Relaxed structures from a DFT study of an O vacancy holding one H in amorphous In-Ti oxide (In:Ti = 5:1)

They can include metastable forms and reference structures, such as a clean host or a free molecule. Learned potentials proposed many of the starting structures, and made any amorphous part.

A periodic cell (HIn50O94Ti10, charge +1), relaxed in r2SCAN:
155
Lattice="12.6806 0 0 0 12.6806 0 0 0 12.6806" pbc="T T T"
O 9.787 2.189 0.122
In 12.627 3.072 0.09
O 9.039 9.326 0.106
O 3.256 0.121 0.429
In 5.359 1.643 0.497
In 4.844 11.227 0.494
O 2.068 2.995 0.553
In 11.023 8.608 0.629
O 8.246 12.47 0.706
Ti 3.736 8.044 0.791
Ti 12.033 12.145 0.817
O 12.527 1.3 1.188
In 7.535 4.419 1.169
O 0.14 6.994 1.214
O 7.253 2.354 1.288
O 5.421 5.038 1.269
Ti 8.848 1.359 1.401
In 11.018 5.812 1.442
O 2.998 6.414 1.383
O 4.666 9.453 1.594
O 0.995 11.83 1.657
O 5.698 12.622 1.727
O 12.066 4.016 1.838
O 7.255 7.429 1.786
O 10.5 0.008 1.929
In 2.102 1.12 1.895
O 11.581 10.293 1.861
In 3.576 4.317 2.04
O 9.396 4.699 1.99
O 4.161 2.276 2.118
O 10.374 7.579 2.441
O 2.313 8.794 2.464
O 8.043 10.258 2.895
In 6.002 6.332 3.004
In 1.485 6.933 3.01
In 0.801 10.265 2.965
O 1.867 4.77 3.121
In 10.081 10.965 3.149
In 11.587 1.49 3.151
O 9.418 1.943 3.193
In 8.502 8.153 3.237
O 0.961 2.286 3.424
O 7.148 4.616 3.395
In 5.074 0.738 3.509
Ti 0.189 4.156 3.536
In 3.924 9.403 3.702
O 12.359 5.901 3.824
O 4.448 7.316 3.803
O 3.014 0.689 3.923
O 5.105 11.077 3.946
In 9.332 4.249 4.023
O 12.197 12.218 4.045
O 7.163 0.23 4.111
Ti 6.898 11.134 4.054
O 4.168 4.167 4.207
O 0.198 8.725 4.243
O 11.309 3.299 4.457
O 9.889 9.153 4.481
In 11.225 7.508 4.569
O 2.197 10.595 4.6
In 2.703 2.768 4.741
O 7.195 7.256 4.681
In 6.128 3.704 4.947
O 9.657 11.865 4.988
In 8.814 1.128 5.117
O 9.716 6.051 5.076
O 2.076 6.977 5.187
O 5.334 1.838 5.335
O 8.262 3.197 5.546
O 0.951 3.899 5.631
O 7.081 10.384 5.728
In 2.662 12.305 5.738
In 4.201 6.817 5.845
In 1.597 8.955 5.834
Ti 11.71 12.158 5.767
O 3.855 8.959 5.928
O 10.931 1.113 6.199
In 9.184 10.073 6.199
O 5.766 5.283 6.312
O 2.544 1.618 6.463
In 12 2.848 6.505
In 1.075 5.748 6.521
Ti 7.401 6.844 6.473
O 11.31 10.514 6.52
O 11.959 7.024 6.646
O 0.723 12.12 6.686
O 4.456 11.892 6.828
O 8.013 1.013 7.048
In 5.382 9.964 6.962
In 5.807 0.818 7.105
O 8.772 8.056 7.085
In 10.138 6.066 7.18
O 5.967 7.726 7.24
O 3.194 5.712 7.351
O 8.153 5.447 7.468
In 8.619 3.21 7.711
O 10.664 4.027 7.656
O 1.053 8.974 7.809
In 4.9 4.506 8.118
O 8.86 10.658 8.126
In 12.651 10.74 8.148
O 4.798 2.367 8.332
In 2.477 2.244 8.359
O 0.28 2.546 8.408
H 7.036 3.282 8.59
O 0.52 5.607 8.574
In 8.762 12.598 8.779
In 12.341 7.643 8.866
O 6.535 0.234 9.005
O 5.911 9.849 8.969
In 9.221 8.886 9.11
O 10.317 6.944 9.18
O 9.548 1.781 9.308
O 2.955 3.998 9.32
O 3.697 7.943 9.3
O 11.47 12.091 9.287
In 2.578 6.144 9.409
In 5.774 7.795 9.422
O 11.317 9.469 9.523
In 11.996 4.195 9.635
O 5.546 5.706 9.671
In 12.524 1.017 9.878
O 1.192 10.827 10.017
In 6.009 2.01 10.149
O 2.019 1.365 10.242
O 1.144 7.505 10.346
O 9.96 4.371 10.447
O 7.8 7.913 10.385
In 2.536 9.239 10.365
In 6.029 11.357 10.372
O 8.321 11.545 10.58
In 9.111 6.205 10.92
Ti 11.942 10.729 10.936
O 11.666 2.487 10.985
Ti 9.46 2.652 10.968
O 7.708 2.755 11.091
O 3.89 10.823 11.125
In 2.736 3.491 11.342
In 2.347 12.261 11.346
O 0.536 4.649 11.425
O 5.508 0.448 11.471
O 3.129 5.611 11.455
O 4.869 3.214 11.638
In 5.309 5.448 11.782
O 0.2 12.379 11.757
O 12.43 9.482 12.037
O 7.464 5.656 12.134
O 10.618 11.428 12.137
O 5.174 7.588 12.223
O 6.63 10.384 12.227
In 1.334 6.563 12.27
O 10.533 6.774 12.31
Ti 8.676 11.125 12.282
O 2.493 8.55 12.356
In 7.138 8.321 12.589

A periodic cell (HIn50O94Ti10, charge +1), relaxed in HSE06:
155
Lattice="12.6806 0 0 0 12.6806 0 0 0 12.6806" pbc="T T T"
In 12.531 3.023 0.033
O 9.737 2.205 0.081
O 9.001 9.38 0.088
O 1.89 2.641 0.301
In 5.404 1.694 0.499
In 4.826 11.229 0.54
O 3.189 12.614 0.49
In 10.948 8.661 0.62
O 8.191 12.539 0.629
Ti 3.762 8.013 0.788
Ti 11.979 12.167 0.833
O 12.312 1.296 1.175
In 7.588 4.435 1.193
O 0.203 6.94 1.218
O 7.268 2.387 1.302
O 5.518 5.081 1.306
Ti 8.854 1.358 1.379
In 11.051 5.843 1.446
O 3.154 6.43 1.511
O 4.663 9.425 1.583
O 5.661 0.007 1.717
O 12.097 4.04 1.783
O 7.311 7.491 1.792
O 0.897 11.919 1.762
In 2.108 1.11 1.861
O 11.581 10.301 1.868
O 10.394 12.641 1.939
O 4.092 2.336 2.031
O 9.426 4.748 2.024
In 3.753 4.405 2.207
O 10.415 7.611 2.438
O 2.324 8.78 2.486
In 0.822 10.242 2.932
O 8.086 10.269 2.946
In 6.108 6.4 3.037
In 1.523 6.898 2.99
O 1.895 4.703 3.059
In 11.546 1.462 3.161
O 9.404 1.945 3.189
In 10.131 10.973 3.222
In 8.565 8.19 3.251
O 0.946 2.257 3.373
O 7.165 4.637 3.439
In 5.087 0.739 3.515
Ti 0.203 4.133 3.462
In 3.941 9.383 3.707
O 12.414 5.885 3.792
O 3.043 0.713 3.919
O 4.552 7.331 3.881
O 5.148 11.037 3.892
In 9.361 4.245 4.034
O 7.161 0.199 4.094
Ti 6.921 11.113 4.087
O 12.101 12.236 4.083
O 0.211 8.739 4.246
O 4.175 4.123 4.284
O 11.342 3.295 4.41
O 9.938 9.153 4.525
In 11.274 7.492 4.562
O 2.21 10.601 4.583
In 2.659 2.752 4.722
O 7.295 7.276 4.702
In 6.161 3.727 4.989
O 9.623 11.87 5.044
In 8.775 1.121 5.11
O 9.806 6.027 5.067
O 2.103 6.965 5.185
O 5.411 1.843 5.308
O 8.299 3.19 5.551
O 0.954 3.894 5.614
In 2.648 12.313 5.723
In 1.615 8.953 5.805
O 7.077 10.382 5.76
Ti 11.683 12.188 5.813
In 4.215 6.842 5.893
O 3.856 8.973 5.946
O 10.919 1.144 6.215
In 9.188 10.078 6.231
O 5.773 5.303 6.328
O 2.6 1.627 6.46
In 11.992 2.871 6.485
In 1.098 5.736 6.512
Ti 7.421 6.879 6.493
O 11.984 7.003 6.638
O 11.292 10.567 6.567
O 0.719 12.135 6.672
O 4.455 11.904 6.78
O 7.951 1 7.033
In 5.372 9.987 6.979
In 5.764 0.84 7.1
O 8.786 8.069 7.102
In 10.157 6.067 7.17
O 5.978 7.738 7.254
O 8.169 5.479 7.422
O 3.21 5.705 7.375
O 10.658 4.029 7.642
In 8.629 3.2 7.701
O 1.045 8.977 7.761
In 4.925 4.531 8.128
In 0.007 10.736 8.15
O 8.856 10.652 8.161
In 2.463 2.261 8.348
O 4.807 2.412 8.331
O 0.279 2.564 8.383
H 7.04 3.334 8.523
O 0.531 5.599 8.557
In 12.352 7.646 8.832
In 8.642 12.597 8.764
O 6.45 0.23 9.006
O 5.861 9.862 8.984
In 9.252 8.875 9.121
O 10.336 6.931 9.172
O 9.5 1.755 9.273
O 3.702 7.914 9.341
O 11.55 12.061 9.312
O 2.938 3.981 9.366
In 2.583 6.125 9.425
In 5.779 7.805 9.425
O 11.331 9.458 9.512
In 11.989 4.193 9.614
O 5.534 5.719 9.691
In 12.556 1.01 9.847
O 2.01 1.218 10.11
In 5.953 2.008 10.147
O 1.194 10.762 10.051
O 1.144 7.497 10.308
O 9.938 4.358 10.43
O 7.814 7.914 10.387
In 2.557 9.215 10.403
In 5.958 11.368 10.398
O 8.258 11.589 10.588
O 11.625 2.459 10.915
Ti 9.424 2.642 10.919
In 9.123 6.202 10.932
Ti 11.965 10.723 10.94
O 7.682 2.718 11.02
O 3.882 10.803 11.126
In 2.739 3.521 11.381
O 0.471 4.652 11.418
In 2.342 12.241 11.351
O 5.406 0.491 11.473
O 3.1 5.613 11.513
O 4.871 3.256 11.658
In 5.342 5.447 11.802
O 0.203 12.333 11.8
O 12.377 9.45 12.029
O 7.493 5.6 12.127
O 10.599 11.433 12.111
In 1.256 6.567 12.204
O 5.205 7.574 12.234
O 6.591 10.424 12.241
O 10.517 6.801 12.334
Ti 8.676 11.183 12.258
O 2.486 8.464 12.367
In 7.123 8.385 12.603

A periodic cell (In50O95Ti10), relaxed in r2SCAN:
155
Lattice="12.6806 0 0 0 12.6806 0 0 0 12.6806" pbc="T T T"
O 2.928 12.415 0.222
O 9.448 1.984 0.305
In 4.776 11.393 0.344
In 5.248 1.923 0.473
In 10.841 8.662 0.673
O 8.017 12.324 0.832
O 3.181 2.7 0.939
Ti 3.631 8.101 0.863
Ti 11.884 12.254 0.856
In 7.585 4.327 1.022
O 12.087 1.388 1.139
O 5.446 4.956 1.217
O 0.135 7.071 1.253
In 11.095 5.828 1.355
O 7.037 2.309 1.534
O 2.899 6.342 1.466
O 4.6 9.599 1.481
Ti 8.569 1.171 1.69
O 12.455 4.175 1.659
O 4.749 0.383 1.773
O 9.499 4.637 1.818
O 11.593 10.288 1.833
O 0.811 12.061 1.828
In 2.361 0.861 1.913
O 7.254 7.594 1.901
In 3.624 4.388 2.109
O 10.359 12.634 2.186
O 2.377 8.781 2.406
O 10.396 7.549 2.5
In 0.843 10.243 2.849
O 8.228 10.109 2.889
In 6.047 6.355 2.95
In 1.537 6.991 3.08
In 11.486 1.484 3.266
O 9.384 2.086 3.281
O 0.911 2.192 3.309
O 7.224 4.665 3.304
O 7.399 0.272 3.41
Ti 0.302 4.087 3.399
In 8.585 8.059 3.421
In 10.295 10.885 3.382
O 2.149 4.558 3.579
In 4.079 9.527 3.613
In 5.297 0.724 3.698
O 4.518 3.191 3.731
O 12.576 5.873 3.82
O 4.454 7.334 3.758
O 5.417 11.151 3.824
In 9.346 4.266 3.904
O 3.179 0.808 4.015
Ti 7.269 11.156 3.991
O 0.268 8.739 4.222
O 12.206 11.739 4.163
O 11.422 3.538 4.344
O 2.392 10.661 4.272
In 11.342 7.437 4.568
O 7.153 7.212 4.715
O 10.027 9.134 4.685
In 2.625 2.725 4.814
In 6.249 3.65 4.874
O 9.062 11.776 4.894
O 9.7 6.079 4.964
In 8.638 1.16 5.135
O 2.083 7.074 5.256
O 6.242 1.555 5.406
O 11.133 1.151 5.49
O 8.307 3.291 5.534
In 2.676 12.221 5.649
O 7.1 10.278 5.679
Ti 12.287 12.329 5.814
In 4.163 6.947 5.869
In 1.615 9.141 5.85
O 3.868 9.105 5.873
O 1.073 3.746 6.02
O 5.582 5.226 6.102
O 1.168 1.02 6.176
In 9.182 10.166 6.29
In 11.853 2.866 6.434
In 1.071 5.762 6.54
Ti 7.303 6.819 6.485
O 11.882 6.864 6.607
O 1.093 11.153 6.558
O 3.745 2.48 6.748
O 11.172 11.197 6.714
O 4.451 12.012 6.679
In 5.415 10.11 6.881
In 10.021 6.021 7.121
O 8.687 7.992 7.086
O 8.732 1.135 7.247
O 5.845 7.657 7.194
In 5.396 1.13 7.252
O 3.141 5.773 7.376
O 8.009 5.375 7.477
O 10.488 3.983 7.647
In 8.409 3.204 7.708
O 0.859 8.792 7.802
In 1.988 2.229 7.937
In 4.736 4.392 7.973
O 8.77 10.631 8.211
In 12.56 10.644 8.233
O 6.289 2.964 8.3
O 12.628 2.566 8.455
O 0.482 5.536 8.614
In 12.281 7.546 8.94
O 5.897 9.831 8.86
In 9.194 12.565 8.888
O 6.105 0.338 8.985
In 9.136 8.815 9.1
O 1.803 0.543 9.201
O 2.986 3.694 9.179
O 10.259 6.87 9.152
In 5.682 7.781 9.346
O 3.618 7.909 9.324
In 2.565 6.045 9.434
O 11.292 12.192 9.37
O 11.191 9.45 9.51
In 11.782 4.222 9.647
O 5.311 5.7 9.619
O 8.645 1.818 9.789
In 12.543 1.05 10.012
O 0.984 10.67 10.077
In 6.427 1.987 10.299
O 7.682 7.879 10.291
In 5.952 11.366 10.258
O 1.122 7.431 10.379
In 2.471 9.208 10.369
O 9.813 4.406 10.532
O 8.185 11.701 10.578
O 11.267 2.415 10.946
O 3.847 10.861 10.855
In 9.034 6.258 10.955
Ti 11.813 10.69 11.016
In 2.244 12.298 11.016
Ti 9.284 2.723 11.269
In 2.848 3.324 11.282
O 4.953 3.226 11.445
O 1.347 1.976 11.477
O 0.165 4.738 11.501
O 2.985 5.421 11.477
O 5.636 0.472 11.667
O 7.587 3.314 11.672
In 5.281 5.459 11.736
O 0.061 12.28 11.802
O 12.261 9.382 12.023
O 6.504 10.371 12.149
O 7.385 5.968 12.242
O 10.46 11.428 12.218
In 1.219 6.511 12.282
O 10.476 6.846 12.312
Ti 8.532 11.137 12.269
O 5.046 7.533 12.353
O 2.436 8.522 12.361
In 12.521 2.969 12.594
In 7.03 8.276 12.627
O 8.91 9.307 12.635

A periodic cell (HIn50O94Ti10, charge +1), relaxed in r2SCAN:
155
Lattice="12.6806 0 0 0 12.6806 0 0 0 12.6806" pbc="T T T"
O 9.559 2.298 0.007
O 9.033 9.429 0.128
In 0.105 3.197 0.268
O 3.292 0.218 0.373
In 4.881 11.207 0.417
In 5.281 1.579 0.534
O 2.194 3.072 0.614
In 10.987 8.607 0.656
Ti 3.758 8.05 0.8
O 8.313 12.464 0.813
Ti 12.079 12.169 0.865
In 7.52 4.437 1.234
O 12.602 1.341 1.267
O 7.179 2.351 1.27
O 5.399 5.056 1.301
In 11.015 5.785 1.334
O 2.976 6.42 1.315
O 0.11 7.044 1.311
Ti 8.783 1.431 1.408
O 4.738 9.448 1.586
O 7.307 7.374 1.709
O 1.035 11.809 1.664
O 11.568 10.291 1.795
O 5.663 12.563 1.751
In 2.113 1.1 1.933
O 10.597 0.066 2.029
O 12.036 4.041 1.995
O 9.4 4.706 2.003
In 3.57 4.314 2.091
O 4.158 2.236 2.208
O 2.369 8.766 2.42
O 10.382 7.515 2.481
In 0.793 10.158 2.918
O 8.044 10.274 2.917
In 6.006 6.397 3.014
O 1.838 4.828 3.117
In 1.478 6.944 3.055
In 11.505 1.618 3.232
O 9.342 1.994 3.171
In 8.511 8.175 3.193
In 10.106 10.966 3.159
O 7.116 4.651 3.398
O 0.941 2.295 3.525
In 5.048 0.662 3.556
Ti 0.204 4.14 3.645
In 3.968 9.366 3.701
O 4.353 7.245 3.773
O 2.959 0.651 3.977
O 5.121 11.063 4.004
O 12.207 11.57 4.036
In 9.264 4.298 4.054
Ti 6.924 11.138 4.109
O 7.163 0.245 4.166
O 12.481 5.869 4.228
O 0.274 8.56 4.203
O 4.103 4.115 4.268
O 11.229 3.494 4.486
O 9.896 9.172 4.479
O 7.143 7.421 4.621
In 11.165 7.498 4.583
O 2.221 10.486 4.557
In 2.703 2.693 4.867
In 6.095 3.648 4.906
O 9.612 11.835 5.041
O 9.544 6.104 5.134
In 8.815 1.118 5.186
O 11.238 1.118 5.432
O 5.271 1.794 5.373
O 2.106 6.883 5.362
O 8.145 3.137 5.501
Ti 11.715 11.972 5.652
In 2.557 12.188 5.708
O 0.962 3.751 5.776
In 1.647 8.892 5.841
O 7.076 10.375 5.771
In 4.165 6.724 5.879
O 3.892 8.88 5.916
O 5.865 5.407 6.075
In 9.152 10.024 6.242
In 0.724 5.739 6.354
Ti 7.392 6.85 6.391
In 11.828 2.794 6.511
O 2.819 1.513 6.649
O 11.244 10.479 6.628
O 0.678 12.086 6.639
O 11.785 7.143 6.675
O 4.228 11.734 6.881
In 5.369 9.933 6.974
O 8.754 8.031 7.098
In 10.056 6.044 7.249
In 4.986 0.969 7.261
O 8.9 1.185 7.299
O 6.01 7.711 7.256
O 10.475 3.989 7.513
O 3.449 5.468 7.505
H 6.537 3.204 7.604
O 8.034 5.449 7.556
In 8.483 3.247 7.73
O 1.08 8.956 7.805
In 5.309 4.576 8.016
O 8.826 10.606 8.197
In 0.02 10.708 8.15
O 0.072 2.394 8.37
In 2.221 2.383 8.404
O 0.408 5.676 8.444
O 4.449 2.623 8.682
O 6.267 0.376 8.768
In 9.31 12.503 8.841
In 12.337 7.641 8.889
O 5.921 9.855 8.974
In 9.221 8.825 9.13
O 10.274 6.946 9.218
O 3.74 7.918 9.26
O 11.506 12.009 9.26
In 2.643 6.076 9.376
In 5.815 7.795 9.434
O 1.949 4 9.648
O 11.334 9.434 9.558
O 5.625 5.707 9.7
O 10.168 1.457 9.815
O 7.931 2.895 9.934
In 12.366 4.277 9.863
In 12.367 1.031 10.017
O 1.194 10.77 10.042
In 6.028 2.016 10.115
In 6.129 11.463 10.234
O 1.978 1.329 10.258
O 1.216 7.445 10.318
In 2.592 9.216 10.321
O 10.206 4.413 10.399
O 7.795 7.89 10.456
O 8.312 11.768 10.569
Ti 9.583 2.748 10.873
In 9.094 6.127 10.898
Ti 11.987 10.659 10.965
O 3.912 10.862 11.105
O 11.918 2.637 11.178
In 2.337 12.254 11.319
In 2.893 3.366 11.363
O 3.212 5.513 11.412
O 5.719 0.47 11.483
O 4.978 3.166 11.669
O 0.216 4.999 11.835
In 5.346 5.453 11.803
O 0.207 12.351 11.785
O 7.499 5.305 12.023
O 12.443 9.399 12.046
O 6.671 10.457 12.143
O 10.638 11.444 12.118
O 5.222 7.588 12.237
In 1.387 6.646 12.337
O 2.549 8.59 12.333
Ti 8.712 11.219 12.261
O 10.367 6.845 12.351
In 7.143 8.437 12.592

A periodic cell (HIn50O94Ti10, charge +1), relaxed in HSE06:
155
Lattice="12.6806 0 0 0 12.6806 0 0 0 12.6806" pbc="T T T"
O 9.018 9.443 0.106
In 0.105 3.187 0.265
O 3.256 0.228 0.357
In 4.86 11.21 0.412
In 5.255 1.585 0.513
O 2.192 3.084 0.623
In 10.948 8.616 0.658
Ti 3.747 8.041 0.809
O 8.336 12.466 0.806
Ti 12.097 12.156 0.885
O 7.176 2.337 1.247
In 7.507 4.408 1.247
O 12.614 1.336 1.265
O 5.404 5.065 1.308
O 2.977 6.422 1.326
O 0.099 7.018 1.31
Ti 8.776 1.432 1.383
In 10.983 5.802 1.394
O 4.686 9.461 1.576
O 7.299 7.447 1.734
O 1.018 11.811 1.711
O 5.619 12.579 1.732
O 11.57 10.28 1.801
In 2.113 1.104 1.926
O 10.634 0.05 2.042
O 12.043 4.064 1.971
O 9.373 4.71 2.031
In 3.588 4.32 2.131
O 4.157 2.242 2.192
O 2.357 8.747 2.443
O 10.372 7.541 2.493
In 0.79 10.143 2.935
O 8.072 10.287 2.949
In 6.034 6.412 3.011
In 1.457 6.934 3.042
O 9.332 1.963 3.143
O 1.834 4.829 3.117
In 11.496 1.624 3.224
In 8.516 8.197 3.223
In 10.131 10.965 3.182
O 7.093 4.647 3.407
In 5.045 0.667 3.545
O 0.937 2.31 3.511
Ti 0.202 4.148 3.629
In 3.964 9.362 3.699
O 4.398 7.26 3.792
O 2.962 0.657 3.975
O 5.142 11.038 3.975
In 9.254 4.299 4.07
Ti 6.925 11.13 4.116
O 12.197 11.508 4.076
O 7.153 0.222 4.161
O 12.474 5.868 4.205
O 0.277 8.545 4.217
O 4.088 4.077 4.279
O 11.225 3.485 4.445
O 9.905 9.171 4.511
O 7.176 7.4 4.634
In 11.168 7.495 4.601
O 2.228 10.48 4.563
In 2.67 2.688 4.862
In 6.081 3.657 4.922
O 9.623 11.847 5.047
O 9.575 6.092 5.131
In 8.796 1.106 5.171
O 11.283 1.118 5.422
O 5.308 1.784 5.362
O 2.114 6.88 5.374
O 8.141 3.119 5.481
O 0.933 3.773 5.743
Ti 11.713 11.972 5.664
In 2.549 12.194 5.701
In 1.66 8.886 5.833
O 7.074 10.386 5.779
In 4.171 6.744 5.886
O 3.898 8.886 5.925
O 5.848 5.412 6.085
In 9.146 10.036 6.257
In 0.734 5.74 6.356
Ti 7.395 6.858 6.403
In 11.828 2.804 6.494
O 2.809 1.53 6.637
O 0.682 12.062 6.638
O 11.785 7.096 6.683
O 11.215 10.53 6.671
O 4.233 11.755 6.842
In 5.362 9.958 6.974
O 8.756 8.029 7.098
In 4.988 0.978 7.242
In 10.049 6.025 7.248
O 8.892 1.16 7.285
O 6.025 7.724 7.255
O 10.44 3.97 7.465
O 3.47 5.512 7.528
O 8.032 5.452 7.516
H 6.542 3.222 7.604
In 8.474 3.219 7.708
O 1.04 8.947 7.768
In 5.306 4.602 8.031
O 8.825 10.591 8.218
In 0.02 10.7 8.161
In 2.238 2.345 8.427
O 0.074 2.46 8.362
O 0.447 5.667 8.454
O 4.472 2.63 8.646
O 6.232 0.385 8.768
In 9.327 12.49 8.84
In 12.338 7.63 8.885
O 5.886 9.88 8.974
In 9.234 8.805 9.127
O 10.277 6.928 9.214
O 3.748 7.932 9.29
O 11.505 11.992 9.278
In 2.634 6.102 9.369
In 5.822 7.816 9.413
O 11.329 9.414 9.556
O 2.023 3.963 9.665
O 5.674 5.732 9.7
O 10.174 1.464 9.791
O 7.936 2.883 9.924
In 12.412 4.24 9.854
In 12.369 1.022 9.985
O 1.869 1.131 10.084
In 6.016 2.031 10.101
O 1.168 10.71 10.057
In 6.14 11.485 10.234
O 1.21 7.452 10.313
O 10.226 4.402 10.414
In 2.601 9.21 10.355
O 7.804 7.889 10.455
O 8.311 11.792 10.572
Ti 9.588 2.743 10.85
In 9.116 6.122 10.919
Ti 11.988 10.635 10.972
O 3.882 10.859 11.134
O 11.943 2.616 11.174
In 2.311 12.236 11.315
In 2.902 3.558 11.448
O 3.261 5.621 11.393
O 5.699 0.498 11.464
O 4.97 3.199 11.66
O 0.366 4.941 11.784
In 5.395 5.493 11.802
O 0.201 12.295 11.815
O 12.397 9.367 12.04
O 7.524 5.311 12.054
O 6.655 10.48 12.137
O 10.627 11.424 12.112
Ti 8.728 11.234 12.248
In 1.356 6.68 12.336
O 5.232 7.598 12.284
O 10.38 6.823 12.378
O 2.537 8.572 12.351
In 7.132 8.472 12.599
O 9.537 2.289 12.657

A periodic cell (HIn50O94Ti10, charge -1), relaxed in r2SCAN:
155
Lattice="12.6806 0 0 0 12.6806 0 0 0 12.6806" pbc="T T T"
In 0.015 3.108 0.217
O 9.788 2.215 0.264
O 9.024 9.293 0.259
O 3.273 0.311 0.37
In 4.882 11.236 0.392
In 5.229 1.631 0.533
O 2.122 3.055 0.632
In 11.068 8.543 0.623
O 8.317 12.432 0.787
Ti 3.73 8.006 0.867
Ti 12.092 12.128 0.865
O 0.086 6.974 1.147
O 12.61 1.274 1.22
O 7.194 2.342 1.251
In 7.446 4.448 1.253
O 5.385 5.041 1.295
O 2.868 6.351 1.303
Ti 8.763 1.386 1.473
In 10.985 5.76 1.51
O 4.671 9.488 1.562
O 1.068 11.793 1.64
O 7.29 7.302 1.741
O 5.615 12.62 1.737
O 11.616 10.276 1.763
In 2.088 1.148 1.928
O 11.932 3.884 1.958
O 10.603 0.062 2.051
In 3.58 4.399 2.145
O 9.297 4.761 2.073
O 4.164 2.335 2.266
O 10.396 7.591 2.441
O 2.325 8.763 2.416
In 1.364 6.942 2.932
In 0.816 10.188 2.938
O 8.074 10.409 2.855
In 8.55 8.352 2.984
O 1.783 4.768 3.126
In 11.498 1.675 3.179
O 9.333 2.011 3.22
In 10.187 10.977 3.165
In 6.179 6.402 3.287
O 0.882 2.28 3.498
O 7.038 4.488 3.458
O 4.353 7.24 3.5
In 5.045 0.733 3.557
Ti 0.119 4.202 3.649
O 12.211 5.932 3.71
In 3.975 9.352 3.669
O 2.956 0.675 3.94
O 5.118 11.067 3.972
O 7.163 0.271 4.065
In 9.149 4.262 4.113
Ti 6.912 11.168 4.078
O 12.245 11.582 4.053
O 0.184 8.625 4.191
O 9.908 9.23 4.432
O 11.156 3.569 4.529
O 4.026 4.231 4.451
O 7.233 7.878 4.532
In 11.109 7.51 4.604
O 2.254 10.497 4.575
In 2.6 2.741 4.824
O 1.945 6.862 5.049
O 9.657 11.885 4.994
In 8.782 1.125 5.12
O 9.421 6.113 5.133
In 6.021 3.728 5.202
O 11.363 1.165 5.384
O 5.326 1.731 5.429
O 5.987 5.87 5.55
In 3.983 6.499 5.564
O 8.113 3.104 5.659
O 0.857 3.887 5.651
Ti 11.727 12.025 5.656
In 2.549 12.24 5.699
O 3.899 8.739 5.826
In 1.64 8.84 5.766
O 7.062 10.552 5.801
In 9.138 10.102 6.197
Ti 7.405 7.109 6.251
O 2.61 1.547 6.53
In 11.861 2.843 6.492
In 0.966 5.748 6.577
O 11.827 6.946 6.569
O 11.182 10.562 6.662
O 0.681 12.034 6.673
In 5.322 9.896 6.923
O 4.239 11.719 6.86
O 8.96 8.093 6.987
H 5.346 3.934 7.072
O 9.102 0.948 7.159
In 10.02 5.977 7.209
In 5.28 0.782 7.283
O 2.963 5.794 7.268
O 6.191 7.945 7.299
O 7.903 5.742 7.502
O 10.484 3.944 7.616
O 0.997 8.868 7.713
In 8.702 2.825 7.951
In 12.662 10.647 8.14
O 8.722 10.544 8.193
In 2.358 2.245 8.418
O 0.091 2.416 8.377
In 6.507 4.444 8.386
O 0.18 5.545 8.52
O 6.715 0.335 8.802
O 4.458 1.966 8.765
In 12.354 7.553 8.907
In 9.203 12.416 8.866
In 9.254 8.767 9.037
O 5.777 9.947 8.983
O 10.255 6.87 9.202
In 2.961 6.039 9.33
O 3.804 7.978 9.291
O 11.411 11.992 9.297
O 2.345 3.988 9.442
In 5.857 7.868 9.417
O 11.333 9.375 9.512
O 9.806 1.606 9.636
O 5.49 5.741 9.654
In 12.108 4.138 9.774
In 12.371 0.98 9.942
O 1.155 10.733 9.989
In 6 1.911 10.2
O 1.303 7.375 10.233
O 1.835 1.29 10.263
In 6.272 11.418 10.266
O 7.806 7.906 10.42
In 2.572 9.185 10.383
O 10.019 4.325 10.509
O 8.406 11.589 10.647
In 9.111 6.143 10.949
O 7.742 2.68 11.046
Ti 11.969 10.621 10.952
O 11.755 2.492 11.143
Ti 9.505 2.641 11.121
O 3.788 10.81 11.206
In 2.738 3.458 11.377
O 3.222 5.55 11.424
In 2.31 12.261 11.353
O 5.627 0.317 11.512
O 0.459 4.724 11.605
O 4.856 3.134 11.672
In 5.31 5.435 11.832
O 0.183 12.271 11.773
O 12.466 9.315 11.962
O 7.443 5.526 12.087
In 1.387 6.547 12.224
O 6.685 10.362 12.184
O 10.643 11.329 12.164
O 5.166 7.568 12.278
O 10.455 6.729 12.372
O 2.524 8.489 12.368
Ti 8.712 11.088 12.361
In 7.116 8.301 12.595
